Simulation summary

We ran DFT (r2SCAN) on Mn₃GaVSe₈ in R3m and found that its V/N is 22 Å³ per atom.